First-principles data

Q: What does r2SCAN give for cubic MgZrIrCu (F-43m, cubic)?
A: The nearest-neighbour bond length d(Mg–Cu) is 2.77 Å, the nearest-neighbour bond length d(Mg–Ir) is 2.77 Å and the nearest-neighbour bond length d(Zr–Ir) is 2.77 Å.

Q: What does r2SCAN give for Zr4AlSnC2 (P-6m2)?
A: The nearest-neighbour bond length d(Zr–C) is 2.30 Å, the nearest-neighbour bond length d(Zr–Al) is 3.05 Å and the nearest-neighbour bond length d(Zr–Sn) is 3.11 Å.

Q: What does r2SCAN give for tetragonal Y4Sn2Sb (I-42d, tetragonal)?
A: The nearest-neighbour bond length d(Y–Sn) is 3.08 Å and the nearest-neighbour bond length d(Y–Sb) is 3.09 Å.

Task: estimate the r2SCAN result for monoclinic ZrRuZn11 (C2/m, monoclinic).
Answer: nearest-neighbour Zn–Zn distance 2.51 Å, nearest-neighbour bond length d(Ru–Zn) 2.54 Å and nearest-neighbour bond length d(Zr–Zn) 3.03 Å

Q: What does r2SCAN give for LaCu2Zn10 (Fmmm)?
A: The nearest-neighbour Cu–Cu distance is 2.48 Å, the nearest-neighbour Zn–Zn distance is 2.48 Å, the nearest-neighbour bond length d(Cu–Zn) is 2.52 Å and the nearest-neighbour bond length d(La–Zn) is 3.17 Å.

Task: estimate the r2SCAN result for orthorhombic CaBi2(O2)(PO4)2 (Fdd2, orthorhombic).
Answer: nearest-neighbour O–O distance 1.45 Å, nearest-neighbour bond length d(P–O) 1.53 Å, nearest-neighbour bond length d(Bi–O) 2.22 Å and nearest-neighbour bond length d(Ca–O) 2.30 Å

Task: estimate the r2SCAN result for VMoPd4 (P4/mmm).
Answer: nearest-neighbour bond length d(V–Pd) 2.68 Å and nearest-neighbour bond length d(Mo–Pd) 2.74 Å

Q: What does r2SCAN+rVV10 give for monoclinic LiTl2ScBr6 (P21/c, monoclinic)?
A: The nearest-neighbour bond length d(Sc–Br) is 2.64 Å, the nearest-neighbour bond length d(Li–Br) is 2.71 Å and the nearest-neighbour bond length d(Tl–Br) is 3.31 Å.

Task: estimate the r2SCAN+rVV10 result for triclinic AgP10 (P-1, triclinic).
Answer: nearest-neighbour P–P distance 2.15 Å and nearest-neighbour bond length d(Ag–P) 2.45 Å

Task: estimate the r2SCAN result for monoclinic PbAl2SiO6 (C2/c, monoclinic).
Answer: nearest-neighbour bond length d(Si–O) 1.61 Å, nearest-neighbour bond length d(Al–O) 1.74 Å and nearest-neighbour bond length d(Pb–O) 2.57 Å

Q: What does r2SCAN+rVV10 give for KCa2NpBr8 (P2/m)?
A: The nearest-neighbour bond length d(Ca–Br) is 2.84 Å, the nearest-neighbour bond length d(Np–Br) is 2.87 Å and the nearest-neighbour bond length d(K–Br) is 3.12 Å.

Q: What does r2SCAN give for mullite-type PbAlO(BO3)?
A: The nearest-neighbour bond length d(B–O) is 1.38 Å, the nearest-neighbour bond length d(Al–O) is 1.83 Å and the nearest-neighbour bond length d(Pb–O) is 2.33 Å.